- one Ar atom on free-standing monolayer h-BN with a ten-atom hole (two fused rings) whose 8 rim atoms each carry one H, at the top of the barrier to passing through, sides of the relaxed defect inequivalent, one called upper: r2SCAN+rVV10 (remark: within the noise) real wavenumber along the path with the sheet held still 47 cm-1
- gas-phase dissociative ionization e⁻ + InMe2(NH3) → InMe2⁺ + NH3 + 2 e⁻: r2SCAN-D4//ωB97X-D3(BJ) (remark: not checked against measurements) reaction threshold energy from thermochemistry at 0 K 6.43 eV
- H-terminated Si(111) with one H per top-layer Si atom, etch step (*Si)3SiBr + Br(g) → (*Si)2SiBr2 + *Si• (Br• breaking the Si-Si back bond), periodic surface cell, 1.15 nm² in area: HSE06-D3(BJ)//r2SCAN+rVV10 (remark: this method missed its lab check on barriers; a barrierless path may exist; its electronic state is in doubt; semilocal DFT tends to lower or remove radicals' barriers; the etchant has already bound at the start; the saddle covers only part of the step; the saddle may be that of another motion) activation barrier in the reverse direction 0.21 eV
- the reaction C2H2* → 2 CH* on Al-terminated θ-CuAl2(001): RPBE//rev-vdW-DF2 (remark: the surface itself rearranges) reaction barrier measured from the adsorbed reactant 1.34 eV, transition-state energy relative to the gas-phase reactant -0.40 eV
- (0001)-oriented LaF3 surface, ligand transfer F* + SiCl4 → Cl* + SiFCl3, which hands Cl to a top La atom (originally bonded to 9 F; already with 1 Cl in place of as many F), periodic surface cell, 1.33 nm² in area: RPBE//r2SCAN+rVV10 (remark: not checked against measurements) adsorption energy before reaction (negative if bound) 0.37 eV
- clean TiN(100) surface, reaction MoCl5 → MoCl4* + Cl* at a full inhibitor layer of thiophene (bound by thiophene → C4H3S* + ½ H2; 3.9 per nm²), less one molecule per cell,, 1.78 nm² of surface per supercell: r2SCAN+rVV10 (remark: not checked against measurements) reaction barrier from the adsorbed state 0.26 eV
- isolated neutral Li–Tc diatomic system, screened-to-unscreened ratio of the internuclear potential, for the lowest state found: scalar-relativistic r2SCAN (remark: not checked against measurements; r2SCAN's free Tc atom has a configuration that isn't the lowest in CCSD(T)) screening function at an interatomic distance of 1.2 Å 0.00634, screening function at an interatomic distance of 1.3 Å 0.00453, screening function at an interatomic distance of 1.4 Å 0.00325, screening function at an interatomic distance of 1.5 Å 0.00221, screening function at an interatomic distance of 1.6 Å 0.00148, screening function at an interatomic distance of 1.8 Å 0.000588
- iodine-modified NiSi(010) (initially bare, 0.9 adsorbed I/nm², Pnma indexing with b as the smallest lattice constant), reaction HI(g) → I(surface) + 1/2 H2(g), periodic surface cell, 1.13 nm² in area: rev-vdW-DF2//r2SCAN+rVV10 (remark: not checked against measurements; the starting surface has a lower form) cumulative average reaction energy up to this coverage, starting from zero -1.60 eV
- orthorhombic NiB (No. 63): rev-vdW-DF2 ω_max (no LO–TO splitting) 776 cm⁻¹, zero-point energy 0.069 eV atom⁻¹, lattice vibrational entropy at T = 298 K per mol of formula units 35.5 J/(mol K)
- initially clean monoclinic ZrO2(-111) with 3.0 HCl per nm² adsorbed, periodic surface cell, 1.33 nm² in area: r2SCAN+rVV10 number of broken back bonds per cell 0.0
- Al on Hf's site in a stack of amorphous HfO2 between TiN(001) electrodes, 8.8 Å from the electrode's outer plane at interface 2, in the amorphous HfO2, at a site bonded to 6 O, 8.6×10¹³ per cm²: LAK (remark: one site in one model; not checked against measurements) E_form at the electrode's EF, chemical potentials from fcc Al and hcp Hf 0.89 eV
- melt-quenched amorphous InGaZnO4 (quench rate 3 K/ps), O atom (bonded to 1 In and 2 Ga; 3.26 Å from the defect) at an O vacancy (charge +2; the missing O was bonded to 1 In, 1 Ga and 2 Zn; nearest metals Zn at 2.1 Å, In at 2.2 Å, Zn at 2.3 Å, Ga at 2.6 Å and Ga at 3.6 Å): r2SCAN (remark: not checked against measurements; a learned potential made the glass; includes a lasting rearrangement of the glass; without the cell's charged background, about 0.2 eV higher per unit of positive charge; with the core hole its sign may differ) O 1s BE shift (initial state only) vs. mean O BE of the defect-free film 0.00 eV, initial-state contribution to the O 1s binding energy shift, referenced to the same atom with no defect present -0.37 eV
- amorphous Al2O3 with 7.2 OH per nm², MoCl5 adsorbed on a full inhibitor layer of ethanethiol (bound by EtSH + OH* → C2H5S* + H2O; 4.5 per nm²), 1.11 nm² cell: transition-state theory on r2SCAN+rVV10 (remark: not checked against measurements; one patch of a glass that a learned potential made; the slab has a lower form; with estimated vibrations) Arrhenius activation energy of molecular desorption at 400 °C 1.09 eV, log10 A (s⁻¹), molecular desorption, 400 °C 19.4, log10[k_des,mol (s⁻¹)] at 250 °C 8.9, log10[k_des,mol (s⁻¹)] at 400 °C 11.3, log10[k_des,mol (s⁻¹)] at 550 °C 12.7
- the reaction AlCl3* → AlCl2* + Cl* on Mo(111): r2SCAN+rVV10//rev-vdW-DF2 (remark: this method puts whole depositions too far uphill) reaction energy at infinite separation of the adsorbed species -0.22 eV
- atomic carbon occupying a subsurface interstice of cobalt/silicon-terminated CoSi2(110), C areal density 1.2 nm⁻², energetically preferred site between 2.15 and 4.3 Å deep: rev-vdW-DF2 (remark: this method missed its lab check on pure metals; metastable, as a structure with a displaced host atom lies lower) absorption energy (C referenced to gas-phase CH4 − 2 H2, negative = exothermic) 3.72 eV, energy relative to the adsorbed state C* 1.35 eV
- Si3N4 on polar GaN surfaces, N atom (bonded to 2 Si at 1.73 to 1.75 Å and 1 Ga at 1.94 Å; 3.1 Å from the defect's centre; 1.2 Å into the amorphous Si3N4 from the interface at the Ga face (0001) of GaN) at an N vacancy (charge -1; 1.4 Å into the GaN from the interface at the Ga face (0001) of GaN) in a stack: HSE06 ΔSCF (remark: atoms' shifts narrowly missed their lab check; one small model of the interface; includes this model's interface dipole) shift in the nitrogen 1s core-electron binding energy from its mean inside the pristine GaN -0.87 eV
- polar o-HfO2 with 18.8% of the cations replaced by Yb and 4.69% of the O sites left vacant as compensation, stress-free, Hf26Yb6O61 SQS supercell, one configuration: r2SCAN+rVV10 (remark: not checked against measurements; the polar phase is strongly distorted; a more distorted form of the stress-free polar phase is lower) K_VRH 206 GPa, shear modulus (Voigt–Reuss–Hill average) 85 GPa
- perovskite SrTiO3 supercell of 4 formula units with 2 Ti replaced by Nb and 1 Sr removed, lowest-energy configuration found, zero stress, space group C2, pseudocubic axes a ≤ b ≤ c, single-domain response at 0 K and constant strain: PBEsol (remark: the same calculation in r2SCAN+rVV10 missed its lab check; a very soft mode makes the permittivity uncertain along one axis; the cell is polar, so this may be a frozen ferroelectric's response; omits the quantum motion that keeps real SrTiO3 non-polar) Tr(ε_static)/3 316, zero-frequency relative permittivity along a 730, static εr along b 149, c-axis static κ 70.6
- F⁻-induced Si–C bond scission in SiF3–CH3 (low-k SiCOH cluster model) in aqueous solution, no further explicit waters, etchant at 1 mol/L, associative path: ωB97M-V/C-PCM//B3LYP-D4 (remark: this method missed its lab check; no saddle was found, so a constrained structure stands in for it; in ωB97M-V/SMD it lies below a neighboring minimum, so is no barrier from that side; with so few waters the separated reactants lie too high, so the etchant seems too reactive) Gibbs free energy of the first transition state (Si-F bond formation) relative to the separated reactants at 25 °C 15.5 kJ mol⁻¹
- aqueous equilibrium [Co(H2O)6]³⁺ + C6H5O7³⁻ ⇌ [Co(C6H5O7)(H2O)3] + 3 H2O, ligand, in any protonation state: citrate: r2SCAN-D4/SMD//B3LYP-D4 with no outer waters (remark: the same calculation in ωB97M-V/SMD missed its lab check; the method's mean absolute error on like measurements is 8.8 log units) base-10 logarithm of the binding constant K at 25 °C 48.8
- CH3Cl adsorbed at the Ni-terminated (100) face of δ-Ni2Si, with axes b < a < c: detailed balance with unit sticking on r2SCAN+rVV10//rev-vdW-DF2 (remark: the same calculation in rev-vdW-DF2 missed its lab check on binding energies) log10 k_des(200 °C) in s⁻¹ 6.1, log10 k_des(300 °C) in s⁻¹ 7.6, log10 k_des(400 °C) in s⁻¹ 8.6
- fcc Ir(111) / Rh2Si-terminated MnP-type RhSi(101) junction, bottom-up layer order, 12:3 surface-cell ratio, up to 1.8% applied strain, close-packed rows parallel: r2SCAN (remark: this method missed its lab check; an idealized interface) work of adhesion between lower Ir and upper RhSi 3.67 J m⁻²
- a-InGaZnO (In:Ga:Zn = 4:2:3), O atom (neighbours Ga at 1.91 Å (which has 5 O), Ga at 2.13 Å (5 O), Ga at 2.23 Å (5 O), In at 2.25 Å (5 O)), pristine, quenched model 6: HSE06 ΔSCF on r2SCAN geometries (remark: not checked against measurements; a learned potential made the glass) O 1s XPS binding energy shift vs. the mean over O atoms in the defect-free film 0.24 eV
- unimolecular decomposition of RuI2(CO)4(g) to RuI(CO)4(g) and I(g): r2SCAN-D4//ωB97X-D3(BJ) (remark: not checked against measurements) bond dissociation energy at 0 K 2.06 eV